Formula; Space group; Case; Method; Remark; Result
GdTa7O19; P-6c2; -; DFT-r2SCAN; -; "compliances at 0 K (S11 + S12) 2.22 1/TPa; compliances at 0 K (S13) -0.56 1/TPa; compliances at 0 K (S33) 2.81 1/TPa"
YCr(BO3)2; R-3; -; r2SCAN+U; -; "mean on site force constant (Y) 198 N/m; mean on site force constant (Cr) 372 N/m; mean on site force constant (B) 616 N/m; mean on site force constant (O) 339 N/m"
Ba3Ca3As4P2; P-62m; -; r2SCAN+rVV10; without LO-TO splitting; top optical phonon 301 cm-1
YRhTeO6; P-31c; at 300 K; DFT-r2SCAN; -; "lattice thermal conductivity (a) 16 W/(m K); lattice thermal conductivity (b) 16 W/(m K); lattice thermal conductivity (c) 9.4 W/(m K)"